Computed values

According to r2SCAN+rVV10, a free-standing (100) film of 6 cation layers cut from antipolar orthorhombic (Pbca) Hf0.5Zr0.5O2 (indexed on a 10.0 × 5.2 × 5.1 Å cell, Hf and Zr in alternate planes, with 1 × (O added as a peroxide) on each face per 27 Å² cell) (remark: not checked against measurements) has a distance between cation planes 1 and 2, counting inward from the surface (average of top and bottom faces) of 2.554 Å, a distance between cation planes 2 and 3, counting inward from the surface (average of top and bottom faces) of 2.691 Å and a distance between cation planes 3 and 4, counting inward from the surface (average of top and bottom faces) of 2.326 Å.
At the HSE06 band edges on the r2SCAN+rVV10 line-up level, the Ru/o-ZrO2/Ru stack in short circuit ((111)-oriented Pca2_1 film, (0001)-oriented metal) (6 cation planes thick, hcp Ru strained to fit the film, abrupt single-domain model, polarization counted from cubic fluorite, with 1/2 H added for each outermost cation at its top interface, polarized away from the top interface) (remark: this method missed its lab check) shows an electron SBH at the interface on the tail side of the polarization vector of 2.14 eV, an electron Schottky barrier height with polarization pointing toward the interface of 2.27 eV, a p-type SBH (polarization away from the interface) of 3.37 eV and a hole Schottky barrier height with polarization pointing toward the interface of 3.23 eV.